Calculated properties

reaction Sc(N(CH3)2)3* → Sc(CH3NCH2)(N(CH3)2)2* + H* on Al/Sc-terminated Al3Sc(111) precovered with 3.4 N(CH3)2 per nm², 2.03 nm² surface supercell | r2SCAN+rVV10//rev-vdW-DF2 (remark: the same calculation in rev-vdW-DF2 missed its lab check on clean surfaces' barriers; the layer rearranges into a higher form than its reference, and a lower one may exist; an adsorbed state may be short-lived; the surface itself rearranges) | activation barrier relative to the adsorbed reactant: 0.87 eV
hexagonal molybdenum phosphide (MoP) in P$\bar{6}$m2, Os in an interstitial position (Os$_{\mathrm{i}}$) | RPBE on r2SCAN geometries (remark: not checked against measurements) | dissolution energy of Os, referenced to bulk Os: 6.37 eV
amorphous In-Zn oxide (In:Zn = 2:1), O atom (bonded to 4 In; 3.77 Å from the defect) at an O vacancy holding two H (charge 0; as two H on metals; the missing O was bonded to 2 In and 2 Zn; nearest metals Zn at 2.1 Å, In at 2.3 Å, In at 2.5 Å, In at 3.0 Å and Zn at 3.3 Å) | r²SCAN (remark: such values missed their lab check; a learned potential made the glass; includes a lasting rearrangement of the glass) | ¹⁷O quadrupole coupling constant (C_Q): -1.93 MHz | EFG asymmetry parameter η: 0.62
substitutional Rh at the Si site 5.1 Å below the Si/Ti-terminated Ti$_{5}$Si$_{3}$(0001) surface | RPBE on rescaled rev-vdW-DF2 geometries (remark: the same calculation in rev-vdW-DF2 missed its lab check on pure metals) | formation energy of substitutional Rh on the Si site (referenced to the elemental solids): 1.07 eV